First-principles data

orthorhombic FrPbBi (Imm2), (010) face, 10.8 Å film / r²SCAN / ionization energy: 3.43 eV